As4Ir3NiSr2 (space group P-4m2, No. 115) was studied in r²SCAN, where its Re(ε) at 633 nm equals -3.6 and its ε2 at 633 nm equals 10.